Simulation summary

WTaB [P3m1] was studied in r2SCAN, where its net magnetic moment μ equals 0.0 Bohr magnetons per atom.

The (201) surface of MnCr2O6 [P42/mnm] was studied in r2SCAN, where its electron work function equals 6.5 eV.

He at an interstitial site in Ta4Zr3Sc2Y2C8 [C2/m] was studied in r2SCAN, where its binding energy of a single interstitial He atom equals -0.70 eV, its relaxation volume Ω_rel of an interstitial helium atom equals 3.5 Å^3 and its change in total magnetic moment of the cell on adding one He atom equals 0.00 μB.

Al3FeMnSi(010) surface [Amm2] was studied in r2SCAN, where its electron work function equals 4.3 eV.

Interstitial C in Ni3ZnGa2 [P6/mmm] was studied in r2SCAN, where its binding energy of a single interstitial C atom equals -2.64 eV, its relaxation volume Ω_rel of an interstitial carbon atom equals 8.0 Å^3 and its change in total magnetic moment of the cell on adding one C atom equals 0.00 μB.

Be3CdSe4(40-3) surface [P21] was studied in r²SCAN+rVV10, where its ionization potential (IP) equals 6.2 eV.

Ba3Ge4 [Immm] was studied in r²SCAN+rVV10, where its E_form equals -0.7 eV atom⁻¹.

Al3InN4(120) surface [Pmn21] was studied in r2SCAN, where its surface energy σ equals 2.1 J/m^2.

CsAgTe [R-3] was studied in r²SCAN+rVV10, where its E_form equals -0.7 eV atom⁻¹.

He at an interstitial site in Ta2HfYb2C5 [P2/m] was studied in r2SCAN, where its binding energy of a single interstitial He atom equals -0.96 eV, its relaxation volume Ω_rel of an interstitial helium atom equals 3.6 Å^3 and its change in total magnetic moment of the cell on adding one He atom equals 0.00 μB.

TiAl8Li8O18 [C2/m] was studied in r2SCAN, where its net magnetic moment μ equals 0.0 Bohr magnetons per atom.

Cd2Sr3As2S2 [R-3m] was studied in r²SCAN+rVV10, where its volume per atom equals 26 Å³ per atom.